DFT results

F₅InSn (Immm, orthorhombic), -1.5% biaxial strain parallel to (001) by PBEsol (remark: without LO-TO splitting) → highest-frequency Γ mode without LO–TO splitting 558 cm-1
IrNi₂Ta₃ (P4/mmm, tetragonal) by optB88-vdW → density of states within about 0.4 eV of the Fermi energy 0.906 states/eV per atom
HfSiTa (Ima2, orthorhombic) by HSE06 → density of states within about 0.2 eV of the Fermi energy 0.426 states/eV per atom
ILiO₆Sr₂ (R3̄, rhombohedral) by r2SCAN+D4 → wavenumber of the lowest-lying optical phonon at the Brillouin zone centre (negative if imaginary) 29.90 cm-1, mean clamped-ion dielectric constant 3.368, directionally averaged long-wavelength refractive index 1.835, extraordinary minus ordinary refractive index -0.004
SrCaAlGa (F-43m) by SevenNet-0 (machine-learned potential) (remark: without LO-TO splitting) → highest-frequency Γ mode without LO–TO splitting 160 cm-1
AlAuZr (P6₃/mmc, hexagonal), -1.5% strain applied along the [112̄0] axis by r2SCAN → wavenumber of the lowest-lying optical phonon at the Brillouin zone centre (negative if imaginary) -116.5 cm-1
Zn2HgSe2Te (Cm), +2.25% shear strain between [100] and [010] by r2SCAN+D3(BJ) → computed band-gap energy 0.00 eV
AlGaLu₃N₅ (I4mm, tetragonal), keeping the Sc₃GaAlN₅ lattice by PBEsol → density of states within about 0.2 eV of the Fermi energy 0.014 states/eV per atom